Computed values

With transition-state theory on optB88-vdW//r2SCAN+rVV10, we obtain for the reaction Ru(tmm)(CO)3 → Ru(tmm)(CO)2* + CO (Ru(tmm)(CO)3 = tricarbonyl(trimethylenemethane)ruthenium) at a full inhibitor layer of (dimethylamino)trimethylsilane (bound by SiMe3(NMe2) + H* → SiC3H9* + C2H7N; 2.8 per nm²), less one molecule per cell, on amorphous SiO2 with 4.1 OH per nm² (1.45 nm² cell, gas at 10 Pa) (remark: not checked against measurements; one patch of a glass that a learned potential made; the slab has a lower form; with estimated vibrations) a log10 of the net rate per site in s⁻¹, ignoring competing reactions (150 °C) of -13.9, a log10 of the net rate per site in s⁻¹, ignoring competing reactions (250 °C) of -11.6 and a log10 of the net rate per site in s⁻¹, ignoring competing reactions (350 °C) of -10.0.